Calculated properties

formula  symmetry  method  result  experiment
CoIn4  Pm-3m  DFT-PBEsol  near-Fermi-level density of states (DOS, window half-width ≈ 0.2 eV) 0.451 states/eV per atom; Voigt–Reuss–Hill shear modulus 23.43 GPa; modulus of elasticity (Hill average) 62.76 GPa; elastic stiffness coefficient c11 152.6 GPa; elastic stiffness coefficient c12 21.19 GPa; elastic stiffness coefficient c44 9.72 GPa  -
CdAl2Se4  Cccm  DFT-HSE06  ρ_calc 4.714 g/cm³; average nearest-neighbour interatomic distance 2.490 Å; cell length a 6.244 Å; lattice constant b 10.55 Å; c-axis lattice parameter 10.31 Å; ⟨d⟩ from the Cd site to its 8 NNs 3.108 Å  CdAl2Se4 (tetragonal, chalcopyrite type, I-4): density = 4.54 g/cm³ (calculated from X-ray cell)